Computed values

1. magnesium boronitride (P4/mmm), Cu-for-Mg substitution (Cu_Mg) (5-fold site), 1 in every 24 substituted: GGA-PBEsol (remark: doubtful) net spin moment of the cell 0.333 μB, largest spin moment on one atom 0.152 μB
2. FeGe₅N₆O₃ (P1), intermediate pair configuration: r²SCAN+rVV10 net spin moment of the cell 8 μB, largest spin moment on one atom 3.493 μB
3. H₄MnO₂Cl₂ (C2/m), neutral Cu interstitial (Cuᵢ), supercell of 36 atoms: GGA-PBEsol (remark: not the ground state) net spin moment of the cell 19 μB, largest spin moment on one atom 4.313 μB
4. H₄NI phase III, neutral H-site vacancy (V_H), supercell of 48 atoms: rVV10 net spin moment of the cell 1 μB, largest spin moment on one atom 0.331 μB
5. Sn₃GeSi₈ (P3m1), P-for-Si substitution (P_Si) (site 6 of 8), 1 in every 24 substituted: GGA-PBEsol (remark: doubtful) net spin moment of the cell 0.460 μB, largest spin moment on one atom 0.018 μB
6. Pb₃SnS₄ (Amm2), neutral Sn on the S site (Sn_S) (next to 3 Pb and 2 Sn), supercell of 24 atoms: HSE (remark: doubtful: the moment doesn't fit the electron count, so bands are partly filled on this k-mesh) net spin moment of the cell 1.25 μB, largest spin moment on one atom 0.235 μB
7. AgHg₂BS₄ (Pmn2₁), Tl-for-Hg substitution (Tl_Hg), 1 in every 8 substituted: GGA-PBEsol net spin moment of the cell 0.926 μB, largest spin moment on one atom 0.153 μB
8. Ti₂PtAl₃ (P6₃/mmc), neutral Al on the Pt site (Al_Pt), supercell of 36 atoms: BEEF-vdW (remark: doubtful) net spin moment of the cell 5.163 μB
9. Ce₅Si₃ (I4/mcm), neutral Si-site vacancy (V_Si) (9-fold site), supercell of 32 atoms: r²SCAN net spin moment of the cell 22.31 μB, largest spin moment on one atom 1.094 μB
10. MnSbTe, neutral Te on the Sb site (Te_Sb) in a sheet, supercell of 36 atoms: HSE03 net spin moment of the cell 37.37 μB, largest spin moment on one atom 3.646 μB
11. CsH6AsC2Se2 (C2/c), neutral As vacancy, 48-atom cell: LDA net spin moment of the cell 1 μB, largest spin moment on one atom 0.264 μB
12. barium cadmium diphosphate (P1̄), Cs-for-Ba substitution (Cs_Ba), 1 in every 4 substituted: r²SCAN net spin moment of the cell 1 μB, largest spin moment on one atom 0.188 μB
13. wolframite-type scandium orthotantalate, Ce-for-Sc substitution (Ce_Sc), 1 in every 4 substituted: HLE17 net spin moment of the cell 1 μB, largest spin moment on one atom 1.008 μB
14. K₂NaFeO₃ (Cmme), N-for-O substitution (N_O) (next to 1 Fe), 1 in every 12 substituted: mTASK net spin moment of the cell 1 μB, largest spin moment on one atom 4.023 μB
15. KH3Cu2S2O10 (C2/m), neutral Cu interstitial, 36-atom cell: GGA-PBEsol net spin moment of the cell 3 μB, largest spin moment on one atom 0.552 μB
16. wolframite-type scandium orthoniobate, Mn-for-Sc substitution (Mn_Sc), 1 in every 4 substituted: LMBJ net spin moment of the cell 4 μB, largest spin moment on one atom 3.588 μB